First-principles data

Task: estimate the DFT-PBE result for ordered Hg0.8Zn0.2S(11-20) surface (R3m, #160) (slab thickness = 8.3 Å).
Answer: ionization energy 5.7 eV